Computed values

Task: estimate the r2SCAN meta-GGA result for Au₂InGe [No. 166].
Answer: L* 92, a* -1, b* (CIELAB color) 0.00 and chroma (C*_ab) 1